Task: estimate the r²SCAN+rVV10 result for a free-standing (011) film of 6 cation layers cut from monoclinic (P21/c) Hf0.5Zr0.5O2 (Hf and Zr in alternate planes, bare) (remark: this method missed its lab check).
Answer: change from the bulk in the spacing between cation layers 1 and 2 (counted from the surface, mean of both faces) -18.2 %, change from the bulk in the spacing between cation layers 2 and 3 (counted from the surface, mean of both faces) 7.0 % and change from the bulk in the spacing between cation layers 3 and 4 (counted from the surface, mean of both faces) -5.8 %

Q: What does r²SCAN+rVV10 give for a freestanding (101)-oriented HfO$_2$ thin film 8 cation layers thick, cut from the ferroelectric orthorhombic Pca2_1 phase (polar axis c, with 1 HCl taken up on each face per 36 Å² cell) (remark: not checked against measurements; it may have no barrier to the lower form; only metastable)?
A: The change from the bulk in the spacing between cation layers 1 and 2 (counted from the polarization's positive face) is -17.0 %, the change from the bulk in the spacing between cation layers 2 and 3 (counted from the polarization's positive face) is 6.2 %, the change from the bulk in the spacing between cation layers 3 and 4 (counted from the polarization's positive face) is -0.8 %, the change from the bulk in the spacing between cation layers 4 and 5 (counted from the polarization's positive face) is 2.6 %, the change from the bulk in the spacing between cation layers 5 and 6 (counted from the polarization's positive face) is 1.0 % and the change from the bulk in the spacing between cation layers 6 and 7 (counted from the polarization's positive face) is 4.7 %.

Task: estimate the r²SCAN+rVV10 result for a substrate-free ZrO$_2$ film 8 cation layers thick, cut parallel to the (110) plane of the monoclinic P21/c crystal (with 1 × (O replaced by NH) on each face per 39 Å² cell) (remark: not checked against measurements).
Answer: change from the bulk in the spacing between cation layers 1 and 2 (counted from the surface, mean of both faces) -14.9 %, change from the bulk in the spacing between cation layers 2 and 3 (counted from the surface, mean of both faces) 6.7 %, change from the bulk in the spacing between cation layers 3 and 4 (counted from the surface, mean of both faces) -4.8 % and change from the bulk in the spacing between cation layers 4 and 5 (counted from the surface, mean of both faces) 2.9 %

Task: estimate the r²SCAN+rVV10 result for a free-standing (110) film of 10 cation layers cut from rock salt (Fm-3m) MgO (2×2 cell, with 2 HF taken up on each face per 50 Å² cell) (remark: not checked against measurements).
Answer: change from the bulk in the spacing between cation layers 1 and 2 (counted from the surface, mean of both faces) -2.7 %, change from the bulk in the spacing between cation layers 2 and 3 (counted from the surface, mean of both faces) 1.0 %, change from the bulk in the spacing between cation layers 3 and 4 (counted from the surface, mean of both faces) -0.1 %, change from the bulk in the spacing between cation layers 4 and 5 (counted from the surface, mean of both faces) 0.0 % and change from the bulk in the spacing between cation layers 5 and 6 (counted from the surface, mean of both faces) 0.2 %